Calculations on neutral Va_Nb in NbWGe2Si2 (P4mm, #99) (vs. pure elements, 24 atoms/cell) with MS-B86bl (remark: doubtful: it includes the strain energy of another functional's geometry) yield an energy of formation of 4.24 eV.